DFT results

DFT (r2SCAN) predicts that La3Cu4P4O2 in No. 139 has a net magnetic moment of 0.0 μB per atom.
DFT (r2SCAN) gives orthorhombic Ni2Ge a net magnetic moment of 0.0 μB per atom.
r2SCAN+rVV10 gives Cs2Sn(OH)6 in R-3 a net magnetic moment of 0.0 μB per atom.
r2SCAN+rVV10 gives Pb6Bi in No. 166 a net magnetic moment of 0.0 μB per atom.
r2SCAN+rVV10 gives ordered CuSe0.25S0.75 in No. 166 a net magnetic moment of 0.0 μB per atom.
DFT-PBEsol predicts that ZrTc2 in Fd-3m has a net magnetic moment of 0.0 μB per atom.
r2SCAN+rVV10 gives YIn(BO3)2 in No. 148 a net magnetic moment of 0.0 μB per atom.
DFT (r2SCAN) gives Tl2Ag2SiS4 in No. 72 a net magnetic moment of 0.0 μB per atom.
DFT-PBEsol gives CaZnSb2 in No. 129 a net magnetic moment of 0.0 μB per atom.
DFT (r2SCAN) gives B2 ScCd a net magnetic moment of 0.0 μB per atom.
DFT (r2SCAN) predicts that Rb3TaO4 in No. 160 has a net magnetic moment of 0.0 μB per atom.
r2SCAN+rVV10 predicts that SrSbF5 in Pbcm has a net magnetic moment of 0.0 μB per atom.